Within RPBE//rev-vdW-DF2, the reaction HCOOH* → HCOO* + H* on Rh(111) precovered with 1.9 (EtCp) per nm² (1.57 nm² cell) is found to have a reverse activation barrier from the separately adsorbed products of 0.96 eV.
The (Ga_Al + N_O) complex in alpha-alumina (charge +3, C1 symmetry, local vibrational mode: the only one) was studied in r2SCAN (remark: its lab check passed, but had no case like this; may lie within the host's longitudinal optical band), where its ω_harm equals 890 cm-1.
the Si etch reaction in which HF(aq) and H3O⁺(aq) cleave the Si-Si bond of the model cluster SiH(SiH3)(OH)-SiH3 (explicit solvation by 3 extra waters, 1 molar etchant in preassociated form, associative channel) was studied in ωB97M-V/SMD//B3LYP-D4 (remark: this method missed its lab check; in ωB97M-V/SMD it lies below a neighboring minimum, so is no barrier from that side), where its ΔG‡(TS2, H transfer) measured from the separated reactants at 25 °C equals 57.7 kJ mol⁻¹.
Within HSE06 on r²SCAN geometries, an O atom (bonded to 2 In and 1 Ga; 1.99 Å from the defect) at interstitial H (charge -1; as a hydroxyl; nearest metals Ga at 2.3 Å, In at 2.6 Å, In at 2.8 Å, Ga at 3.0 Å and In at 3.3 Å) in amorphous ternary oxide containing indium and gallium in a mole ratio of 3 to 1 (remark: such values missed their lab check; a learned potential made the glass; the structure isn't a minimum in HSE06; it may ionize in a larger cell; metals trap two of the electrons, and in HSE06 such forms are almost never as stable as charge +1; includes a lasting rearrangement of the glass) is found to have a C_Q(¹⁷O) of 5.78 MHz.
Within HSE06, an O atom (bonded to 1 Si at 1.67 Å and 2 Hf at 2.11 to 2.27 Å; 4.7 Å from the defect's centre; 0.4 Å into the amorphous SiO2 from the SiO2/HfO2 interface nearest the channel's upper face) at an O vacancy (charge +2; 0.5 Å into the amorphous SiO2 from the SiO2/HfO2 interface nearest the channel's upper face) in a stack of HfO2/SiO2 on Si(001) (remark: one small model of the interface; includes a wider rearrangement of the stack; the defect has rebonded away from its first site) is found to have an IAO partial charge on O in the ground state of -0.86 e.
The (Li_Ga + Si_Ga) complex in β-gallium oxide (C2/m) (charge -1, at a 4-fold site of Ga and a 6-fold site of Ga, C1 symmetry, local vibrational mode: the highest of 4, mainly a stretch of O-Si) was studied in r2SCAN (remark: its lab check passed, but had no case like this), where its ²⁸Si→³⁰Si isotope shift of the harmonic frequency for the defect's Si atom equals -12.2 cm-1 and its Δω_harm (¹⁶O → ¹⁸O at an O site 1.61 Å from the defect Si) equals -29.8 cm-1.
Within HSE06, the point defect Mn_Al in aluminum arsenide (most stable geometry for each charge state) (remark: not checked against measurements) is found to have a trap level Et − Ev (+/0) of 0.03 eV, a pressure coefficient of the (+1/0) charge transition level with respect to the valence band edge of 3 meV/GPa and a d[EC − ε(+1/0)]/dP of -24 meV/GPa.
reconstructed α-cristobalite SiO2(101) bearing NH2, after substitution of 4.9 NH2/nm² by F (1.63 nm² supercell) was studied in rev-vdW-DF2//r²SCAN+rVV10 (remark: a rebuilt layer, which a real surface needn't reach; the surface is metastable, as it has a lower form), where its shift of the vacuum level from the unmodified surface, relative to the potential deep in the slab equals 2.05 eV.